## rearranged form of bare C54-TiSi2(001), after adsorbing 3.8 S per nm², 1.57 nm² surface cell
r2SCAN+rVV10 results
remark: a rebuilt layer, which a real surface needn't reach
mean Bader charge before the modification (surface Ti bonded to 1 S of the added atoms): 1.22 e
mean Bader charge after the modification (surface Ti bonded to 1 S of the added atoms): 1.25 e
mean length of the intact back bonds to Si, Ti before the modification (surface Ti bonded to 1 S of the added atoms): 2.645 Å
mean length of the intact back bonds to Si, Ti after the modification (surface Ti bonded to 1 S of the added atoms): 2.692 Å